Calculated properties

| formula | space group | case | method | remark | net magnetic moment μ [Bohr magnetons per atom] |
|---|---|---|---|---|---|
| tetragonal MnPt4Pd3 | I4/mmm, tetragonal | - | revTPSS | - | 0.6 |
| Cr2SbTe6 | P-31m | - | PBEsol+SOC | - | 0.5 |
| orthorhombic Fe3Ir | Immm, orthorhombic | - | TM | - | 2.3 |
| tetragonal GdAgOTe | P4/nmm, tetragonal | - | DD-r2SCANH | - | 1.8 |
| CaMnF6 | Fm-3m | - | HSE06 hybrid DFT | - | 0.4 |
| Na2MoF6 | P-31m | +1.5% biaxial strain in the (10-10) plane | r2SCAN meta-GGA | - | 0.2 |
| C15 EuRh2 | - | -3.6% biaxial strain in the (001) plane, other dimensions held | PBEsol+U | - | 2.2 |
| MnMoIr6 | P-6m2 | spins up-up-down | rev-vdW-DF2 | - | 0.1 |
| VCrMnGe | F-43m | -2.4% uniaxial strain along [110] | DFT (PBEsol) | doubtful | 0.5 |
| trigonal Zr2TiCrS8 | P-3m1, trigonal | - | HSE06 hybrid DFT | - | 0.2 |
| tetragonal Rh7Co | I4/mmm, tetragonal | - | HSE06 hybrid DFT | - | 0.0 |
| PdF2-type NiF2 | Pa-3 | spins up-up-down-down | DD-RSH-CAM | - | 0.0 |
| trigonal Fe6CN2 | P-31m, trigonal | at 15 GPa | optB86b-vdW | - | 0.8 |
| MgCdCoAs2O8 | P1 | - | HLE17 | - | 0.2 |
| Ni3In | Pm-3m | +1.8% shear strain between [110] and [001] | HISS | - | 0.6 |
| Mo4CoGaS8 | F-43m | - | DFT (PBEsol) | - | 0.1 |
| WCo3 | P4/mmm | - | rVV10+SOC | - | 0.9 |
| rhombohedral VCr2GaO6 | R3, rhombohedral | - | MVS | not the ground state | 0.8 |
| rhombohedral W3VCrN5 | R3m, rhombohedral | at 4.5 GPa | HSE06 hybrid DFT | not the ground state | 0.5 |
| Cs2UI6 | P-3m1 | - | SOGGA11 | - | 0.2 |
| trigonal Ta3Co7RuAl | P3m1, trigonal | - | HSE06 hybrid DFT | - | 1.2 |
| hexagonal RbVBr3 | P63/mmc, hexagonal | +1.5% uniaxial strain along [1-100], other dimensions held | r2SCAN meta-GGA | - | 0.6 |
| cubic Li3ReH6 | Fm-3m, cubic | - | DFT (PBEsol) | - | 0.2 |
| cubic Cs2KCoF6 | Fm-3m, cubic | - | SCAN | - | 0.4 |
| monoclinic V3GaO8 | Cm, monoclinic | spins alternating (010) planes | DFT (PBEsol) | - | 0.0 |
| orthorhombic BaCoO2 | Cmme, orthorhombic | +1.5% biaxial strain in the (010) plane | TM | - | 0.0 |
| orthorhombic MnFe2Al3 | Cmmm, orthorhombic | - | DFT (PBEsol) | - | 0.5 |
| Co3Ag2Cu2 | C2/m | - | SOGGA | - | 0.7 |
| cubic Co7Al | Fm-3m, cubic | - | v2-sregTM | - | 1.3 |
| hexagonal ZrMn6GaPb5 | P-6m2, hexagonal | - | r2SCAN meta-GGA | not the ground state | 1.4 |
| triclinic HfTiV2Se2Te6 | P1, triclinic | - | HSE06+D3(BJ) | - | 0.3 |
| tetragonal Mn2Fe5In | I4/mmm, tetragonal | on the lattice of Mn2Fe5Al | HSE12 | doubtful: the cell isn't fully relaxed | 2.8 |